Calculated properties

With r2SCAN+rVV10, we obtain for a neutral In vacancy (site 3 of 5) in In5Al3Sb8 (Pm) (32-atom cell, from the pure elements) (remark: doubtful) a formation enthalpy of 2.59 eV. With r2SCAN, we obtain for a Co3Pd3Ni(11-20) slab (R3m, No. 160) (5.2 Å thick) a surface energy σ of 1.84 J m⁻². With TM, we obtain for neutral interstitial K (K_{i}) in K2Mn3S4 (P2/c, No. 13) (simulation box of 36 atoms) (remark: not the ground state) a computed largest spacing between adjacent energy levels near the Fermi level of 0.532 eV and a computed energy gap between occupied and unoccupied states of 0.000 eV. With MS-PBEl, we obtain for Hf2VS4Te2 (C2/m, No. 12) (remark: doubtful: the run may have ended in a false, metastable or unconverged electronic or spin state) a mean density of states in a window of roughly ±0.4 eV centred on EF of 0.605 states/eV per atom and a maximum site-projected spin moment of 0.000 μB.